Calculations on alpha-quartz SiO2 ((0001)-plane biaxial strain: +2.4%) with revPBE yield an electron effective mass m* of 0.51 m_0. Experiment gives SiO2 (amorphous) an electron mass of 0.5 m_e (film, tunnelling effective mass, thermally grown thin oxide, Fowler-Nordheim tunnelling).

With PBEsol, we obtain for L12 Ag3Au (Pm-3m) a frequency of the lowest Γ-point optical mode (negative values denote imaginary frequencies) of 104.2 1/cm.

Calculations on LuInGa2O6 (R3) with HSE03 yield a theoretical minimum direct band gap of 3.696 eV.

Calculations on Nb1 S6 Sb1 Sr1 (P312) ([0001] axis strained uniaxially by -3%) with MACE-MPA-0 (machine-learned potential) yield an energy difference ΔE with respect to the unstrained lattice of 2.233 meV atom⁻¹ and a uniaxial stress (tension positive) of -0.918 GPa.

Calculations on InGaS2 (P-6m2) with PBE+D3 yield an elastic stiffness constant C13 of 13.28 GPa, an elastic stiffness constant C33 of 49.90 GPa, an elastic stiffness constant C44 of 11.76 GPa and a ν_H of 0.259.

Calculations on ilmenite-type ZnSnO3 (R-3) with PBEsol yield a frequency of the lowest Γ-point optical mode (negative values denote imaginary frequencies) of 115.1 1/cm, a direction-averaged optical dielectric constant of 4.806 and a directionally averaged long-wavelength refractive index of 2.192.

Calculations on Pb2NbTiO6 (P4/mmm) with MS2 (remark: doubtful: the k-mesh, or the interpolation on it, may be too coarse) yield a density of states within about 0.2 eV of the Fermi energy of 0.250 states/eV per atom.

Calculations on In1 Li1 O1 Te1 (Pmm2) ((001)-plane biaxial strain: +0.8%) with PBE yield a density of states within about 0.2 eV of the Fermi energy of 0.225 states/eV per atom and an avg. Fermi velocity v_F of 4.433 10⁵ m/s.